Cd3ZnTe4 (Amm2)
functional: DFT (r2SCAN)
lowest optical phonon at the zone centre (negative if imaginary): 29.12 cm⁻¹

NiPtCu8 (P4/m), +1.6% biaxial strain in the (001) plane, other dimensions held
functional: DFT (r2SCAN)
mean distance to the nearest neighbour: 2.537 Å
shortest distance from Pt to its first shell of neighbours: 2.616 Å
longest distance from Pt to its first shell of neighbours: 2.627 Å

Ba2AuSb (Fm-3m), +4.5% biaxial strain in the (001) plane, other dimensions held
functional: TM
calculated band gap: 0.6 eV

ScMoC2 (P63/mmc)
functional: PET-MAD-S 1.6 (machine-learned potential)
volume: 11 Å³ per atom

TiIn (Pmma)
functional: hybrid DFT (HSE06)
calculated band gap: 0.0 eV

CsBiS2 (R-3m)
functional: hybrid DFT (HSE06)
calculated band gap: 1.9 eV
experimental value: CsBiS2 (γ): band gap = 1.1 eV

MnNi3S4 (P-43m)
functional: hybrid DFT (HSE06)
lowest optical phonon at the zone centre (negative if imaginary): 126.0 cm⁻¹

Hf2TiSSe5 (Cm), at 1.5 GPa
functional: DFT (LDA)
density of states within about 0.2 eV of the Fermi level: 0.170 states/eV per atom

CuScSe2 (I-42d)
functional: r2SCAN+SOC
mean electron mass: 1.09 electron masses

Sr2Ru4GaGeAs2 (Amm2)
functional: DFT (LDA)
density of states within about 0.4 eV of the Fermi level: 0.512 states/eV per atom
energy of mixing from SrRu2GeAs and SrRu2GaAs in the I4mm structure: -1.585 meV/atom

Rb2AsF5 (I4mm)
functional: DFT-PBEsol
remark: doubtful
mean electron mass: 3.49 electron masses

Al4P3Bi (R3m)
functional: r2SCAN-L
volume: 23 Å³ per atom

Sr2Au2Zn3Si3 (C2)
functional: optPBE-vdW
volume: 21 Å³ per atom

CuHg2GaTeS3 (P1)
functional: hybrid DFT (HSE06)
calculated smallest direct gap: 0.858 eV

Sr2SiGeO6 (P2_1)
functional: MS0
hole mass (harmonic mean over directions): 4.389 m_e

D03-ordered triiron aluminide, -1% biaxial strain in the (001) plane
functional: DFT (r2SCAN)
density: 6.580 g/cm³
mean distance to the nearest neighbour: 2.518 Å
shortest distance from Fe to its first shell of neighbours: 2.518 Å
longest distance from Fe to its first shell of neighbours: 2.518 Å
strain normal to the (001) plane: 3.303 %
experimental value: unstrained Fe3Al (Fm-3m): density = 6.7 g/cm³

AgTlGeCl6 (P312)
functional: DFT-PBEsol
volume: 28 Å³ per atom

LuMoO4Cl (P-1), +2% biaxial strain in the (001) plane, other dimensions held
functional: DSH+SOC
calculated band gap: 5.3 eV

TaZnNi (P6_3/mmc)
functional: HISS
volume: 14 Å³ per atom

Si3Ni2 (Immm), on the lattice of Al3Ni2
functional: DFT-PBEsol
density of states within about 0.2 eV of the Fermi level: 0.516 states/eV per atom

InGa3Sb3As (Pmm2), -0.75% uniaxial strain along [100]
functional: DFT (r2SCAN)
energy relative to the unstrained cell: 0.416 meV/atom
uniaxial stress, positive in tension: -0.625 GPa

Ag4Co (I4/m)
functional: EAM (force field)
lowest optical phonon at the zone centre (negative if imaginary): 86.94 cm⁻¹

PtPd2 (Cmcm)
functional: LDA (VWN)
density of states within about 0.2 eV of the Fermi level: 1.964 states/eV per atom

Cd3Hg3S2Se4 (P-3m1)
functional: DFT (LDA)
remark: doubtful: it includes the strain energy of another functional's geometry
energy of formation: -0.3 eV per atom